| Crystal | Space group | Functional | Result |
|---|---|---|---|
| Sc₂NbC₂ | #156 | r2SCAN+rVV10 | current spin polarisation (positive for majority spin) 0.0 %; v_F (rms) 3.51 10⁵ m/s; lowest intraband plasma frequency over all polarization directions 0.33 eV; ρλ product 25.5 10⁻¹⁶ Ω m²; ρλ figure of merit along the optimum axis 17.1 10⁻¹⁶ Ω m²; plasma frequency maximized over polarization directions 3.32 eV |
| CuTh₂Te₆ | #6 | r2SCAN+rVV10 | current spin polarisation (positive for majority spin) 0.0 %; v_F (rms) 12.82 10⁵ m/s; lowest intraband plasma frequency over all polarization directions 0.25 eV; ρλ product 44.0 10⁻¹⁶ Ω m²; ρλ figure of merit along the optimum axis 14.7 10⁻¹⁶ Ω m²; ω_p,max 6.54 eV |